Calculations on C$_{8}$H$_{7}$ClO$_{2}$Ru [P$\bar{1}$] with rVV10 yield an average volume per atom of 11.5 Å³/atom. Calculations on CrSCl [Pmmn] (+1% biaxial strain in the (001) plane) with TASK yield a theoretical band gap of 0.53 eV. With SCAN, we obtain for Mg$_{2}$Hf$_{4}$CN [P$\bar{3}$m1] an electronic DOS in a window of about ±0.2 eV centered on the Fermi energy of 0.488 states/eV per atom. Calculations on Ca$_{2}$ZnTe$_{3}$ [Immm] with DFT (PBEsol) yield a theoretical band gap of 0.64 eV. With PBEsol+DMFT, we obtain for NbAu$_{2}$ [P6/mmm] ((11$\bar{2}$0) in-plane biaxial strain of -1.5%) a maximum long-time d-shell magnetic moment in the paramagnetic phase of 0.104 μ_B, a maximum short-time (τ = 0) d-shell moment of 1.764 μ_B and a m*/m$_{band}$ of 1.112. Calculations on Ti$_{4}$CrNi$_{3}$ [P4/mmm] with PET-OMat-S (machine-learned potential) yield an average volume per atom of 13.6 Å³/atom. With PET-OMat-S (machine-learned potential), we obtain for Ta$_{6}$PdGa [Pm$\bar{3}$] an average volume per atom of 17.4 Å³/atom. Calculations on MnFe8Pd2Ni [Pmm2] (+2.4% uniaxial strain along [001]) with MACE-MPA-0 (machine-learned potential) yield an average volume per atom of 12.5 Å³/atom.